Simulation summary

Q: What does PET-OMAD-S (machine-learned potential) give for orthorhombic CdHgAs4 (space group No. 17) (2 + 2 superlattice)?
A: The formation energy is 0.01 eV per atom.